Simulation summary

## monoclinic K2 Li2 Mg1 Te4 Zn1 (space group Cm, No. 8)
DFT-PBEsol results
CBM effective mass: 0.18 m₀